According to DFT-PBEsol, LaPt (space group Cmcm) has a ρ(300 K) of 16 uOhm cm.